Q: What does r2SCAN+rVV10 give for a neutral zinc vacancy (V_Zn) (site 4 of 6) in Zn8SSe7 (space group P1, No. 1) (32-atom cell) (remark: doubtful: the moment doesn't fit the electron count, so bands are partly filled on this k-mesh)?
A: The net μ_spin per cell is 0.616 μB and the max. atomic spin moment m_s is 0.141 μB.

Q: What does TM give for an arsenic dopant on a selenium site (As_Se) in Ga2SeTe2 (space group Cc, No. 9) (1 in 6)?
A: The net μ_spin per cell is 1 μB and the max. atomic spin moment m_s is 0.349 μB.

Task: estimate the r2SCAN result for a selenium dopant on an oxygen site (Se_O) (2-fold site) in MgVO3 (space group Cmcm, No. 63) (1 in 18).
Answer: net μ_spin per cell 6 μB and max. atomic spin moment m_s 0.974 μB

Q: What does r2SCAN+D3(BJ) give for a neutral phosphorus vacancy (V_P) (4-fold site) in RbZn4P3 (space group R-3m, No. 166) (32-atom cell) (remark: doubtful: the moment doesn't fit the electron count, so bands are partly filled on this k-mesh)?
A: The net μ_spin per cell is 0.557 μB and the max. atomic spin moment m_s is 0.070 μB.

Q: What does LDA give for neutral interstitial chlorine (Cl_i) in table salt (32-atom cell)?
A: The net μ_spin per cell is 1 μB and the max. atomic spin moment m_s is 0.449 μB.

Q: What does rSCAN give for a palladium dopant on an aluminum site (Pd_Al) in beta-aluminium titanate (space group Cmcm, No. 63) (25% Pd)?
A: The net μ_spin per cell is 1 μB and the max. atomic spin moment m_s is 0.614 μB.

Q: What does r2SCAN give for a germanium dopant on a zinc site (Ge_Zn) in chalcopyrite zinc silicon arsenide (space group I-42d, No. 122) (6.25% Ge)?
A: The net μ_spin per cell is 0.000 μB and the max. atomic spin moment m_s is 0.000 μB.

Task: estimate the r2SCAN result for a neutral Al vacancy (site 2 of 2) in Fe2GaAl (space group Pm-3m) (32-atom cell) (remark: doubtful).
Answer: net μ_spin per cell 35.27 μB